First-principles data

Formula; Symmetry; observed; Functional; Result
Ge4N3Sc10; I4/mmm; -; r2SCAN meta-GGA; ρλ figure of merit along the worst transport axis 39.4 ×10⁻¹⁶ Ω m²
Ca2Ag3; Cmce; -; r2SCAN meta-GGA; B0 49 GPa
C10H11AuIN3; P-1; -; r2SCAN+rVV10; "m*_DOS (electrons) 4.8 m₀; effective density of states at the conduction band edge at 300 K 2.6e+20 per cm³; CB1–CB2 separation 0.32 eV; hole effective mass 0.84 m₀; mdh* 3.0 m₀; VB effective density of states at 300 K 1.3e+20 per cm³"
Al3Fe2; I4/mmm; -; r2SCAN meta-GGA; "shear modulus 101 GPa; Young's modulus (Y) 238 GPa; lateral contraction ratio ν 0.18; density ρ 5.15 g/cm³; bulk modulus 124 GPa; elastic anisotropy index Aᵁ 0.52"
Al7Au3Nd; R-3c; -; r2SCAN meta-GGA; "bare plasma frequency ωpl 3.58 eV; root-mean-square Fermi velocity 7.07 ×10⁵ m/s; λ × ρ0 28.1 ×10⁻¹⁶ Ω m²; lowest plasma frequency ωp 2.23 eV; max. plasma freq. 4.09 eV; ρ0λ along the best axis 22.1 ×10⁻¹⁶ Ω m²"
Au3Ba2Bi4Ca; P-4m2; -; r2SCAN+rVV10; "per-atom electron population of the occupied Ba(5p) states 6.0; occupied Ba 5p band centre relative to EF -14.38 eV; per-atom electron population of the occupied Au(5d) states 9.8; occupied Au 5d band centre relative to EF -4.71 eV; per-atom electron population of the occupied Bi(6s) states 1.9; occupied Bi 6s band centre relative to EF -11.18 eV"
Al7Mg2Sr3; R-3m; -; r2SCAN meta-GGA; "electric field gradient Vzz at Mg -0.90 ×10²¹ V/m²; Mg quadrupolar asymmetry parameter ηQ 0.00; Mg quadrupolar coupling constant CQ (absolute value) 4.31 MHz; highest NQR transition frequency for Mg 1.29 MHz"
BiInPd2Ti2; I-42d; -; r2SCAN meta-GGA; "per-atom electron population of the occupied Ti(3d) states 2.7; Ti 3d-band center vs. VBM (occupied states) -1.50 eV; per-atom electron population of the occupied Pd(4d) states 9.2; Pd 4d-band center vs. VBM (occupied states) -3.89 eV; per-atom electron population of the occupied In(5s) states 1.2; In 5s-band center vs. VBM (occupied states) -5.73 eV"
CeF7Tl3; Cm; -; r2SCAN meta-GGA; "per-atom electron population of the occupied Ce(4f) states 0.8; Ce 4f-band center vs. VBM (occupied states) -2.20 eV; per-atom electron population of the occupied F(2p) states 5.5; F 2p-band center vs. VBM (occupied states) -2.59 eV"
La2Mg6Sn3; P-62m; -; r2SCAN meta-GGA; "width of the energy range where the principal components of Re ε differ in sign 0.00 eV; average imaginary part of the interband relative permittivity (800–2500 nm) 25"
GeLa4NSb; Cmcm; -; r2SCAN+rVV10; Fermi-level density of states 0.54 per eV per atom
Ag5Ca4Mg; P4/mmm; -; r2SCAN meta-GGA; "Im ε_inter at ħω = 3 eV 3.5; Im ε_inter at ħω = 5 eV 2.7"
EuLuSe2; R-3m; -; r2SCAN meta-GGA; atomic volume 24.8 Å³ per atom
Cl6Cs2GeSr; Fm-3m; -; r2SCAN+rVV10; conduction-band effective mass 0.68 m₀
PuNi3-type Ir3Y; -; -; r2SCAN meta-GGA; Fermi-level density of states 0.91 per eV per atom
AuNiZn; P2_1/m; -; r2SCAN meta-GGA; DOS at the Fermi level (SOC included) 0.43 per eV per atom
CdF8Hg2; P-1; -; HSE06 hybrid DFT; "computed direct band gap 2.00 eV; computed electronic band gap Eg with SOC included 1.81 eV"
CuLiO4Sn; C2/m; -; r2SCAN shifted to the HSE06 gap; "long-wavelength index of refraction 2.19; optical permittivity ε_opt 4.82; n(589 nm) 2.43; zero-frequency electronic birefringence Δn(0) 0.281; birefringence (λ = 589 nm) 0.364; photon energy hν at the 1 per micron onset of direct absorption 2.55 eV"
C11H16ClN5O2; Cc; -; r2SCAN+rVV10 shifted to the HSE06 gap; "long-wavelength index of refraction 1.71; optical permittivity ε_opt 2.92; n(589 nm) 1.74; zero-frequency electronic birefringence Δn(0) 0.154; birefringence (λ = 589 nm) 0.176; Abbe number 34"
BaCu2GeSe4; I222; BaCu2GeSe4 (trigonal, P31): density 5.451 g/cm³ (from X-ray cell); r2SCAN+rVV10; density ρ 5.35 g/cm³
CdPSbSr2; Cmc2_1; -; r2SCAN+rVV10; conduction-band effective mass 0.19 m₀
F6HgIrRb; P312; -; HSE06 hybrid DFT; "computed direct band gap 2.29 eV; computed electronic band gap Eg with SOC included 1.75 eV; computed direct gap Eg,dir with spin-orbit coupling included 1.89 eV"
CaGe2MnRh; I-4m2; -; r2SCAN meta-GGA; Fermi-level density of states 0.45 per eV per atom
AlKO8W2; P-3m1; -; r2SCAN meta-GGA; "per-atom electron population of the occupied K(3p) states 6.0; K 3p-band center vs. VBM (occupied states) -10.78 eV; per-atom electron population of the occupied Al(3p) states 0.6; Al 3p-band center vs. VBM (occupied states) -4.53 eV; per-atom electron population of the occupied W(5d) states 3.2; W 5d-band center vs. VBM (occupied states) -3.57 eV"
La4Sb2Si; I-42d; -; r2SCAN+rVV10; "per-atom electron population of the occupied Sb(5s) states 1.5; occupied Sb 5s band centre relative to EF -9.25 eV; per-atom electron population of the occupied Sb(5p) states 3.6; occupied Sb 5p band centre relative to EF -2.52 eV"
In4MnRh5; P4/mmm; -; r2SCAN meta-GGA; "electric field gradient Vzz at Mn 0.81 ×10²¹ V/m²; Mn quadrupolar asymmetry parameter ηQ 0.00; Mn quadrupolar coupling constant CQ (absolute value) 6.43 MHz; highest NQR transition frequency for Mn 1.93 MHz"
In6GaBi2; C2/m; -; r2SCAN+rVV10; "In-5s N(EF) per eV per In atom 0.12; In-5p N(EF) per eV per In atom 0.27; Ga-4s N(EF) per eV per Ga atom 0.16; Ga-4p N(EF) per eV per Ga atom 0.24; Bi-6s N(EF) per eV per Bi atom 0.043; Bi-6p N(EF) per eV per Bi atom 0.51"
CoIrV; P6_3/mmc; -; r2SCAN meta-GGA; "intensity reflection coefficient at 450 nm 67 %; intensity reflection coefficient at 550 nm 64 %; intensity reflection coefficient at 633 nm 62 %; intensity reflection coefficient at 650 nm 62 %"
AgGa3Zr3; C2/m; -; r2SCAN meta-GGA; "second-order elastic constant C11 210 GPa; second-order elastic constant C12 95.1 GPa; second-order elastic constant C13 70.2 GPa; second-order elastic constant C22 178 GPa; second-order elastic constant C23 93.4 GPa; second-order elastic constant C33 201 GPa"
K2HgSnI6; R3; -; r2SCAN+rVV10; "per-atom electron population of the occupied Sn(5p) states 1.7; per-atom electron population of the occupied I(5p) states 5.5; I 5p-band center vs. VBM (occupied states) -1.75 eV"
GeIn2Te4Y; P2/m; -; r2SCAN+rVV10; "nearest-neighbour bond length d(Ge–Te) 3.04 Å; nearest-neighbour bond length d(Y–Te) 3.05 Å; nearest-neighbour bond length d(In–Te) 3.18 Å"
Br4I2MnTl2; C2/m; -; r2SCAN+U+rVV10; "Mn-projected spin moment magnitude from a calculation with spin-orbit coupling 3.87 Bohr magnetons; I-projected spin moment magnitude from a calculation with spin-orbit coupling 0.24 Bohr magnetons; total spin magnetization with SOC 3.10 μB per formula unit"